Calculated properties

Y2MnS4 (I41/amd)
functional: PBEsol+DMFT
largest screened d-shell local moment in the paramagnetic phase: 4.788 μB
largest equal-time local magnetic moment of any d shell: 4.810 μB

Ca$_{2}$Cl$_{2}$S (R$\bar{3}$m), 2D slab, 1-layer slab
functional: HSE06+D3
electron affinity: 2.87 eV

Mn$_{4}$ScTi (F$\bar{4}$3m)
functional: PBEsol+DMFT
largest screened d-shell local moment in the paramagnetic phase: 0.788 μB
largest equal-time local magnetic moment of any d shell: 2.215 μB

Cs$_{2}$SbTl (Imm2), (100) surface plane, t$_{film}$ = 9.2 Å
functional: r2SCAN+D3(BJ)-ATM+SOC
ionisation energy: 1.86 eV

Hf$_{8}$N$_{4}$Ti$_{3}$Zr (C2/m)
functional: DFT (r2SCAN)
atomic volume: 16.5 Å³ per atom

B$_{2}$Fe$_{2}$Gd (I4/mmm)
functional: HISS
computed band gap: 0.00 eV

MgLa2FeSe5S (P1)
functional: DFT-PBEsol
magnetic moment: 0.15 Bohr magnetons per atom

Fe$_{4}$O$_{11}$Sr$_{4}$ (Cmmm), Se substitutional on O (site 2 of 3), 1 of 22 replaced
functional: DFT (r2SCAN)
remark: not the ground state
substitution energy E$_{sub}$: 4.95 eV

GeIn$_{2}$O$_{6}$Zn (C2/m), neutral Ge-on-In antisite defect, calculated in a cell of 40 atoms
functional: DFT (LDA)
computed largest gap near E$_{F}$: 0.503 eV
computed highest occupied to lowest unoccupied eigenvalue gap: 0.000 eV

FrVTe2 (C2/c)
functional: DFT-PBEsol
formation energy: -0.51 eV/atom

Cu$_{2}$S$_{4}$SiSr (I$\bar{4}$2m), (100) surface plane, t$_{film}$ = 6.1 Å
functional: HSE03
computed band gap: 2.34 eV
experimental value: bulk Cu2S4SiSr (trigonal): band gap = 3.4 eV

Al$_{4}$NiPtRu$_{2}$ (R$\bar{3}$m), (11$\bar{2}$0) surface plane, t$_{film}$ = 8.4 Å
functional: HSE03
remark: doubtful
electronic density of states near the Fermi level (within about 0.2 eV): 0.335 states/eV per atom